First-principles data

Q: What does PBEsol ΔSCF on r²SCAN+rVV10 geometries give for an N atom (in C8H24N4Ta; bonded to 2 C and Ta, and to Si of the surface) of reacted Ta(NMe2)5 (split into C6H18N3Ta (on Si) and 2 × C2H6N (on Si)) on pristine p(2×2)-reconstructed Si(100) with buckled dimers (coverage = 0.85/nm2) (remark: not checked against measurements; other products may be lower)?
A: The core-level N 1s binding-energy shift (relative to N bonded to 2 C and Ta in gaseous Ta(NMe2)5, the mean over its unlike such atoms) is 1.11 eV.

Q: What does rev-vdW-DF2 give for CH2C(O)CHC(CH2)O adsorbed on Rh(111) with an N precoverage of 4.0 nm⁻² (1.01 nm² surface supercell) (remark: this method missed its lab check on clean surfaces)?
A: The formation energy referenced to gas-phase CH4, H2O and H2 is 4.75 eV and the ΔE_ads relative to the clean surface (positive = weaker adsorption) is 0.28 eV.